{"formula": "cubic GaAl3P4", "sg": "P-43m, cubic", "case": "As_Al center, chemically ordered alloy", "xc": "HSE", "nearest-neighbour As–P distance, charge state +2 [Å]": 2.34, "off-centre displacement of the As atom at charge +2 [Å]": 0.02}